GGA-PBEsol predicts that a neutral Ta_As center (next to 1 As, 1 Mo, 2 Ta and 1 W) in TaW2MoAs6 [Cm] (relative to the pure elements, supercell of 30 atoms) has a defect formation enthalpy ΔH_f of 2.10 eV. GGA-PBEsol predicts that a neutral Se_i center in CdZnSe2 [I-42d] (relative to the pure elements, supercell of 32 atoms) has a defect formation enthalpy ΔH_f of 1.77 eV. DFT-LDA predicts that a neutral H_i center in TiAl5 [Cmmm] (36-atom supercell, Al-rich conditions) (remark: doubtful: it includes the strain energy of another functional's geometry) has a defect formation enthalpy ΔH_f of 0.10 eV. r²SCAN gives a neutral Va_Al center (site 4 of 4) in AgAl7 [P4/mmm] (32-atom supercell, Al-rich conditions) (remark: doubtful) a defect formation enthalpy ΔH_f of 0.62 eV. PET-MAD-S 1.6 (machine-learned potential) gives a neutral Va_Rh center (6-fold site) in AgRh5Se8 [I-4m2] (relative to the pure elements, supercell of 28 atoms) a defect formation enthalpy ΔH_f of 2.51 eV. r2SCAN+SOC predicts that a neutral Va_N center (site 4 of 7) in Hf2Zr4TiN7 [Cm] (relative to the pure elements, supercell of 42 atoms) (remark: doubtful: it includes the strain energy of another functional's geometry) has a defect formation enthalpy ΔH_f of 3.19 eV. optB88-vdW gives a neutral B interstitial in LaPd3S4 [Pm-3n] (32-atom cell, from the pure elements) (remark: doubtful: it includes the strain energy of another functional's geometry) a defect formation enthalpy ΔH_f of 2.07 eV. HSE predicts that a neutral H_i center in PbSnS2 [P3m1] (relative to the pure elements, supercell of 36 atoms) (remark: doubtful: it includes the strain energy of another functional's geometry) has a defect formation enthalpy ΔH_f of 1.20 eV. HSE predicts that a neutral Va_O center (next to 4 Cr) in CaTi2O4-type magnesium chromite (relative to the pure elements, supercell of 42 atoms) (remark: not the ground state) has a defect formation enthalpy ΔH_f of 5.48 eV. PET-OMat-S (machine-learned potential) predicts that a neutral Va_Fe center (next to 4 Co and 4 Fe) in MnFe3Co [I4mm] (relative to the pure elements, supercell of 25 atoms) has a defect formation enthalpy ΔH_f of 2.07 eV. DFT-LDA gives a neutral Va_O center in Sc2Ti2Sn2O [I4/mmm] (relative to the pure elements, supercell of 35 atoms) (remark: doubtful: it includes the strain energy of another functional's geometry) a defect formation enthalpy ΔH_f of 6.28 eV. r²SCAN gives a neutral Mg_La center in MgLaPd [P-62m] (relative to the pure elements, supercell of 27 atoms) a defect formation enthalpy ΔH_f of 0.87 eV.